Compound & Symmetry & Functional & Remark & Energy of formation [eV per atom] \\
\hline
Ba$_{4}$PtAg & C2/m, monoclinic & r²SCAN+rVV10 & - & -0.38 \\
In$_{2}$HfBr$_{2}$I$_{4}$ & C2/m, monoclinic & r²SCAN & - & -1.12 \\
U$_{2}$W & I4/mmm, tetragonal & PBEsol+D3(BJ)-ATM+SOC & - & 0.23 \\
Fe$_{6}$AlSi & R$\bar{3}$m, rhombohedral & r²SCAN+rVV10 & doubtful: it includes the strain energy of another functional's geometry & -0.18 \\
InSbSe$_{2}$ & P4/mmm, tetragonal & r²SCAN & - & -0.29 \\
NbMo$_{2}$Pt$_{2}$Ge$_{6}$ & Cm, monoclinic & optB88-vdW & doubtful: it includes the strain energy of another functional's geometry & 0.04 \\
Cd3HgS4 & Pmm2 & PET-OMat-S (machine-learned potential) & - & -0.51 \\
K$_{2}$LiAgBr$_{2}$Cl$_{2}$ & Pmm2, orthorhombic & PET-OMat-S (machine-learned potential) & - & -1.55 \\
Cd$_{4}$STe$_{3}$ & R3m, rhombohedral & PET-MAD-S 1.6 (machine-learned potential) & - & -0.60 \\
SrPdAl$_{3}$ & I4mm, tetragonal & HSE & - & -0.59 \\
Ta5Mo3 & P4/mmm & r²SCAN+rVV10 & doubtful: it includes the strain energy of another functional's geometry & -0.17 \\
Rb$_{2}$LiAuH$_{6}$ & I4/mmm, tetragonal & LDA & doubtful: it includes the strain energy of another functional's geometry & -0.28 \\